We ran r2SCAN on Mg2Ni2Sn intermetallic (Immm) and found that its phonon-limited resistivity at 300 K is 11 μΩ cm.
When Sc2MgO (scandium magnesium oxide) (R-3m) is calculated with r2SCAN, the phonon-limited resistivity at 300 K is 50 μΩ cm.